Calculations on an isolated sheet of HfPt3Se8 [C2/m] (1-layer) with DFT-LDA yield an electron affinity of 4.81 eV. With r2SCAN+D3(BJ)-ATM, we obtain for ZnAs2(100) surface [P4_32_12] (8.0 Å slab) an electron affinity of 4.38 eV.